Simulation summary

hexagonal BN, Si–vacancy complex (Si(B)–V(N)), at the measured lattice, charge +1, spin 1/2, about C2 symmetry, nucleus: B with 3 N at 1.44 to 1.47 Å, 2.45 Å from the atom with the most spin, mean of 2 alike by HSE06 hybrid DFT -> ¹¹B nuclear quadrupole coupling eQV_zz/h 3.63 MHz, electric field gradient asymmetry parameter 0.18, integrated spin magnetization in the atom's Voronoi volume 0.006 electrons, net s-electron spin within the atom's projector augmented-wave sphere 0.001 electrons, p contribution to the site's PAW-sphere spin magnetisation 0.004 electrons
wurtzite AlN (P63mc), B on Al's site next to Zr on Al's site, charge 0, spin 1/2, about C1 symmetry, nucleus: B with 4 N at 1.59 to 1.72 Å, part of the defect, 3.15 Å from the atom with the most spin by HSE06 hybrid DFT -> ¹¹B nuclear quadrupole coupling eQV_zz/h 0.55 MHz, electric field gradient asymmetry parameter 0.76, integrated spin magnetization in the atom's Voronoi volume 0.019 electrons, net s-electron spin within the atom's projector augmented-wave sphere 0.006 electrons, p contribution to the site's PAW-sphere spin magnetisation 0.012 electrons